Calculated properties

[HISS] wurtzite GaN, Mn_Ga-V_N complex, μ_tot(q = +3) = 4 μB, μ_tot(q = +2) = 3 μB (remark: a lower electronic state was found; such values missed their lab check): PL band width W(0 K) for electron capture by the +3 state = 0.37 eV
[LAK on r²SCAN geometries] amorphous phase of In-Ga-Zn-O with 2:3:1 cation stoichiometry, Ga atom (bonded to 4 O; 3.81 Å from the defect) at an O vacancy holding one H (charge +1; as H on metal; the missing O was bonded to 2 Ga and 1 Zn; nearest metals Ga at 1.7 Å, Zn at 2.2 Å, Ga at 2.2 Å, Zn at 2.8 Å and Ga at 3.2 Å) (remark: such values missed their lab check; a learned potential made the glass; includes a lasting rearrangement of the glass): C_Q(⁷¹Ga) = 20.7 MHz
[r²SCAN ΔSCF] α-SnO (space group P4/nmm), Y on Sn's site next to Y on Sn's site, charge 0, atom: Y with 5 O at 2.10 to 2.26 Å, part of the defect (remark: such values missed their lab check, which had only other elements; less sure, as charge may have moved towards the hole): Y 3d core-level binding energy shift relative to substitutional Y on the Sn site in charge state +1 = -0.92 eV, final-state component of the Y 3d CLS (vs. Y_Sn with q = +1) = 0.40 eV
[r²SCAN+rVV10] Ni(111) + 1.2 Br nm⁻² (terrace), etch step *Ni + *Br → NiBr(g) (the Ni is an adatom, and takes Br from the terrace), simulation cell with a 0.83 nm² cross-section parallel to the surface (remark: not checked against measurements): energy barrier = 0.20 eV, backward barrier from the adsorbed product state = 0.20 eV
[PBE0-D3(BJ) on r²SCAN+rVV10 geometries] Al3O3N in the amorphous state, one N2 molecule (remark: not checked against measurements; a learned potential made the glass; for the intact gas, which may also react with the glass): median over 5 cells of the minimum solution energy (relative to the free gas, negative if bound) = 1.80 eV
[r²SCAN] Rh (space group Fm-3m), under a constant hydrostatic pressure of 4 GPa, in tension along [111], other stresses relaxed, stress and strain counted from the hydrostatic state (remark: run without spin, though a magnetic state lies lower at the highest stress; past the first instability in r2SCAN): transverse strain perpendicular to the loading direction and to [1-10] at 25% tensile strain = -3.3 %, transverse strain perpendicular to the loading direction and to [1-10] at 27.5% tensile strain = -3.6 %
[HSE06-D3(BJ)//r²SCAN+rVV10] clean Ge(001)-2×1, reaction SiH2Cl2(g) → SiHCl2* + H* (dissociative adsorption; SiHCl2 goes to the B atom and H to the Ge atom) at the two atoms of one dimer (bare Ge and bare B), 2.56 nm² cell (remark: r2SCAN+rVV10 missed its lab check on barriers; a higher saddle may lie on the way; one fragment hasn't reached its own site; other bonds change too; the saddle covers only a later part of the step; the saddle covers only part of the step): backward reaction barrier = 1.00 eV
[rev-vdW-DF2//r²SCAN+rVV10] OH-terminated α-cristobalite SiO2(101), 4.9 single SiOH/nm², reaction O-MoCl4* + H2O2 → O-MoCl3(OOH)* + HCl (co-reactant's ligand exchange; following O-H* + MoCl5 → O-MoCl4* + HCl; the grafted Mo is bonded to one O of the surface), cell cross-section 1.63 nm² parallel to the surface (remark: r2SCAN+rVV10 missed its lab check on barriers; a lower path may exist; the saddle may be that of another motion): forward reaction barrier from the adsorbed state = 0.78 eV, transition-state energy relative to the separated reactants = -0.23 eV
[r²SCAN ΔSCF on r²SCAN+rVV10 geometries] clean NiAl(110), Cl atom (bonded to W, and to Al of the surface; Cl-W 2.73 Å, Cl-surface Al 2.26 Å; one of 2 alike) of intact adsorbed WCl6, coverage 1.08 × 10¹⁴ cm⁻² (remark: not checked against measurements; partly dissociated, with a bond stretched by over 18%; may be in another magnetic state; at best metastable, as a reacted form is lower): Cl 2p3/2 BE shift (after adding the work function of the surface without adsorbates, reference: Cl attached to W in WCl6 vapor) = -2.79 eV, Cl 2p3/2 BE shift, initial-state part (adsorbate-free surface WF added, reference: Cl bonded to W in gas-phase WCl6) = -0.55 eV, electronic relaxation part of the work-function-corrected chlorine 2p3/2 XPS shift vs. Cl attached to W in WCl6 vapour (Φ of the adsorbate-free surface added) = -2.24 eV
[r²SCAN] Si_Ge-doped rutile-type GeO2 (P42/mnm) at 2.08% Ge-site occupancy (7.5×10^20 cm^-3), periodic dopants in the neutral charge state, lattice vectors of the r2SCAN-relaxed undoped host, spin-orbit effects omitted (remark: not checked against measurements): dopant scattering strength for electrons 1.07 eV from the band edge at scattering vector 0.62 Å⁻¹, as rms matrix element times cell volume = 41 eV Å³
[CCSD(T)//ωB97X-D3(BJ)] gas-phase oxidative addition of HBr to Pt(CH3)2(CO)2 to form PtH(CH3)2Br(CO)2 (remark: the same calculation in ωB97M-V missed its lab check on transition metals' reaction enthalpies; the path may end in a higher isomer of the product): ΔH of reaction at 298 K = -11.8 kJ/mol
[RPBE] TiSi2 (space group #63), C49 structure, axes a < c < b, shear on (010) along [001], all other stresses relaxed (remark: the same calculation in r2SCAN missed its lab check): ideal shear strength (first maximum of the true stress) = 14.4 GPa
[r²SCAN] HfZrO4 (space group Pc), Si on Hf's site next to Sr on Hf's site, polar orthorhombic phase, Hf and Zr in alternate (001) planes, charge -2, C1 symmetry, local vibrational mode: the highest of 3 (remark: its lab check passed, but had no case like this): harmonic frequency = 885 cm⁻¹, harmonic frequency with the defect's ²⁸Si replaced by ³⁰Si = 879 cm⁻¹
[HSE] interstitial C near the interface of SiO2 on 4H-SiC(11-20), 4.6 Å into the amorphous SiO2 from interface 2, bonded to 1 O + 1 Si at charge +2, bonded to 1 O + 2 Si at charge -2 (remark: one site in one model; includes a wider rearrangement of the stack; not converged with the cell's size; this method missed its lab check): thermodynamic charge-state transition energy (0/-1) measured from the valence band top of 4H-SiC = 2.64 eV, ε(0/-1) relative to the conduction band minimum of 4H-SiC, measured downward = 0.50 eV, trap energy E_T − E_V for the 0/-1 transition, with respect to the a-SiO2 valence band = 4.84 eV, E_c − E(0/-1), amorphous SiO2 = 2.63 eV
[r²SCAN] threefold-coordinated Ga atom with one dangling bond and three N neighbours, near the interface between SiO2 and the polar faces of Al0.25Ga0.75N, 0.6 Å into the Al0.25Ga0.75N from interface 1, the metal face, (0001), of Al0.25Ga0.75N against SiO2, total charge 0, reaction: among the atoms of Ga-H + NH3, a step that breaks Ga-H, Ga-O and N-H and forms Al-N, Al-H, Ga-O and H-H (remark: one path at one site in one model; the H2 is bound to the site; not checked against measurements): ΔE = E_final − E_initial = 1.15 eV
[r²SCAN+rVV10] H2O2 on Si(111) terminated by one Cl atom per surface Si atom, intact molecule, surface coverage 0.87 nm^-2 (remark: at best metastable, as a reacted form is lower in r2SCAN+rVV10): net Bader charge of the adsorbate = -0.02 e, adsorption-induced vacuum level shift = 0.19 eV
[B3LYP-D4/C-PCM] the aqueous cleavage of the Si-O bond of Si(OH)2F-OSi(OH)3 (a cluster model of SiO2) by F⁻, 2 further explicit waters, etchant at 1 mol/L, associative path (remark: this method missed its lab check): free-energy increase ΔG at 25 °C between the two states identified by ωB97M-V as setting the barrier = 56.4 kJ/mol
[HSE] HfO2 (space group #137), Cd_Hf (remark: a further charge may be stable): highest stable charge state = 0.00 e, lowest stable charge state q = -2 e
[PBE0-D3(BJ)//ωB97X-D3(BJ)] reaction GeH4(g) + SiHCl3(g) → GeH3SiCl3(g) + H2(g) (remark: not checked against measurements): enthalpy of activation at 298 K (singlet pathway, from separated reactants) = 249.1 kJ/mol
[r²SCAN] amorphous indium-zinc oxide (5:1 In:Zn), O atom (bonded to 4 In; 2.94 Å from the defect) at an O vacancy (charge +2; the missing O was bonded to 4 In; nearest metals In at 2.3 Å, In at 2.7 Å, In at 2.7 Å, In at 2.9 Å and In at 3.5 Å) (remark: such values missed their lab check; a learned potential made the glass; includes a lasting rearrangement of the glass): C_Q (e²qQ/h) of ¹⁷O = 1.97 MHz, quadrupole asymmetry parameter η = 0.76
[r²SCAN] interfacial Fe in the Ru(0001)/Ti-TiN(111) coincidence interface (Ti-terminated TiN), areal solute density 1/1.01 nm⁻², commensurate 16:13 surface cells, θ = 13.9°, ε(TiN) = 0.3%, 0.3% (remark: this method missed its lab check; an idealized interface, with no sites tried inside the TiN; the conductor would break within itself first): Rice-Wang ΔW_sep per solute, solute retained on the cleaved TiN surface (< 0 embrittling) = 0.70 eV, change in ideal work of separation per unit area on solute segregation, solute remaining on the TiN surface = 0.11 J/m^2
[rev-vdW-DF2//r²SCAN+rVV10] clean Cu2O(111) surface, etch step *Cu + *OH + HBr(g) → *Cu-Br + H2O(g) (HBr turning OH into H2O; once the site has reacted with 1 HBr), computational cell spanning 1.24 nm² in the surface plane (remark: not checked against measurements; the surface is metastable, as it has a lower form): pre-reaction adsorption energy (negative = favorable) = -0.79 eV, ΣE(isolated products) − ΣE(isolated reactants) = -1.32 eV, relative energy of the adsorbed product state (separated reactants = 0) = -1.94 eV, desorption energy of the gas-phase product = 0.62 eV
[r²SCAN on HSE06 geometries] sapphire (Al2O3), La_Al-Y_Al complex, charge -1, spin 1/2, about C1 symmetry, nucleus: O with 2 Al at 1.78 to 1.93 Å, 1 Y at 2.08 Å and 1 La at 2.34 Å, 2.08 Å from the atom with the most spin: ¹⁷O NQCC = -4.28 MHz, integrated spin magnetization in the atom's Voronoi volume = 0.064 electrons
[HSE06 on r²SCAN geometries] amorphous In-Ga-Zn oxide (In:Ga:Zn = 1:1:4), O atom (bonded to 1 In, 1 Ga and 2 Zn; 3.53 Å from the defect) at interstitial H (charge -1; as H on metal; nearest metals Zn at 1.6 Å, Zn at 1.7 Å, Ga at 3.0 Å, Ga at 3.1 Å and Zn at 3.6 Å) (remark: such values missed their lab check; a learned potential made the glass; usually not the lowest form at this charge): C_Q (e²qQ/h) of ¹⁷O = 3.65 MHz
[HSE06 ΔSCF on r²SCAN+rVV10 geometries] bare diamond(100) with an (2×1) reconstruction of symmetric dimers, C atom (in C2H5O; bonded to 2 H, O and C) of reacted EtOH (split into C2H5O (on C) and H (on C)), coverage 0.99 × 10¹⁴ cm⁻² (remark: other products may be lower): C 1s binding energy (referenced to the vacuum level of the adsorbate-free surface, calibrated to one measured line) = 291.66 eV, E_B(C 1s) − E_B(substrate C 1s) = 0.66 eV
[PBEsol on rescaled r²SCAN geometries] TaN (space group #189), argon trapped by the tantalum vacancy, Ar–vacancy complex on the most favourable inequivalent Ta site, first shell 3 N and 1 Ta, with vacancy formation, Ar drawn from the gas phase, Ta reservoir the pure element (remark: not checked against measurements): heat of solution without zero-point correction = 8.69 eV, ZPE-corrected solution energy (ZPE from r2SCAN) = 8.74 eV
[HSE06 ΔSCF on r²SCAN geometries] amorphous indium-zinc oxide (1:2 In:Zn), O atom (neighbours Zn at 1.98 Å (which has 4 O), Zn at 1.99 Å (4 O), Zn at 2.00 Å (4 O), In at 2.08 Å (5 O); 2.38 Å from the defect) at an O vacancy (charge +2; the missing O was bonded to 2 In and 2 Zn; nearest metals In at 2.4 Å, Zn at 2.5 Å, Zn at 2.7 Å, In at 2.8 Å and Zn at 2.9 Å) (remark: not checked against measurements; a learned potential made the glass; includes a lasting rearrangement of the glass; without the cell's charged background, about 0.2 eV higher per unit of positive charge): O 1s XPS binding energy shift vs. the mean over O atoms in the defect-free film = 0.15 eV
[r²SCAN+rVV10] parallel bilayer of CdI2-type CaCl2 sliding from AbC AbC to AbC BcA stacking, stacking written from the bottom layer up, anion sites capitalized: lattice constant (fixed at the monolayer value) = 4.075 Å
[PBEsol on HSE06 geometries] bixbyite-In2O3(001)/a-Al2O3 heterostructure, O vacancy (charge 0; 1.9 Å into the amorphous Al2O3 from the interface; nearest its centre are Al at 1.5 Å, Al at 1.8 Å and O at 2.2 Å) in a stack (remark: atoms' shifts narrowly missed their lab check; one small model of the interface): initial-state Al 2p XPS shift produced by the defect at a single atomic site 1.5 Å from its center = 0.00 eV, initial-state Al 2p XPS shift produced by the defect at a single atomic site 1.8 Å from its center = -0.04 eV, initial-state O 1s XPS shift produced by the defect at a single atomic site 2.2 Å from its center = 0.24 eV, defect-induced O 1s core-level binding energy shift (initial-state approximation, mean of 2 atoms at 2.7 Å from the defect centre) = 0.07 eV, initial-state Al 2p XPS shift produced by the defect at a single atomic site 2.8 Å from its center = 0.26 eV, mean defect-induced chemical shift of the oxygen 1s binding energy (initial state, 2 atoms, lower-valued of 2 environments at 2.8 Å from the defect centre) = 0.04 eV
[r²SCAN] B diffusion along the Σ7 (21-30)[0001] symmetric tilt grain boundary in hcp Ru (remark: this method missed its lab check): energy of substitutional B relative to the lowest-energy B configuration there = 0.69 eV, energy of the B interstitial relative to the lowest-energy B configuration there = 0.00 eV
[DD-PBE0 on HSE06 geometries] 2H-AlN, B_Al-Be_Al complex, charge 0, spin 1/2, about C1 symmetry, nucleus: Al with 4 N at 1.86 to 1.96 Å, 1.96 Å from the atom with the most spin: ²⁷Al C_Q = 6.89 MHz, integrated spin magnetization in the atom's Voronoi volume = 0.001 electrons
[LAK on r²SCAN geometries] Pmc2₁ MgZnO2 with an Cl-for-O substitution level of 1.56% (6.6×10²⁰ cm⁻³), ordered alloy, periodic array of neutral dopants, site beside 2 Mg and 2 Zn, at the undoped r2SCAN lattice, site symmetry m, no spin-orbit coupling (remark: not checked against measurements; another form is close in energy, and other methods may prefer it): dopant scattering strength for electrons 0.78 eV from the band edge at scattering vector 0.56 Å⁻¹, as rms matrix element times cell volume = 48 eV Å³